Calculated properties

- RuCoNiAl (I-4m2, No. 119), neutral V_Co, 32-atom cell: HISS electronic DOS in a window of about ±0.4 eV centered on the Fermi energy 0.255 states/eV per atom, spin polarization near E_F -3.25 %, total spin magnetic moment of the cell 31.03 μB, maximum local spin moment 2.371 μB
- NbMn4In (F-43m), neutral In-on-Nb antisite, 24-atom cell: r²SCAN electronic DOS in a window of about ±0.4 eV centered on the Fermi energy 0.604 states/eV per atom, spin polarization near E_F -18.14 %, total spin magnetic moment of the cell 56.06 μB, maximum local spin moment 3.849 μB
- ZrNi2Si2 (I4/mmm), Cu substituting for Ni, 1 in 10: r²SCAN electronic DOS in a window of about ±0.4 eV centered on the Fermi energy 0.517 states/eV per atom
- niobium digermanide (NbGe2) (P3212, No. 153), Zn_Ge, 1 in 18: GGA-PBEsol electronic DOS in a window of about ±0.4 eV centered on the Fermi energy 0.340 states/eV per atom
- SrAu10Zn2 (P-1): HSE electronic DOS in a window of about ±0.4 eV centered on the Fermi energy 0.246 states/eV per atom
- ordered Zr0.25Ti0.75Pd3 (P4/mmm, No. 123), neutral V_Pd (site 3 of 5), 32-atom cell: GGA-PBEsol electronic DOS in a window of about ±0.4 eV centered on the Fermi energy 0.823 states/eV per atom
- Sr3Cr2O8 (C2, No. 5), neutral V_Sr (8-fold site), 26-atom cell: GGA-PBEsol electronic DOS in a window of about ±0.4 eV centered on the Fermi energy 0.365 states/eV per atom, spin polarization near E_F 59.32 %, total spin magnetic moment of the cell 1.999 μB, maximum local spin moment 0.698 μB
- ZrCuAl2 (P4/mmm, No. 123), neutral C_i, 32-atom cell: HSE electronic DOS in a window of about ±0.4 eV centered on the Fermi energy 0.278 states/eV per atom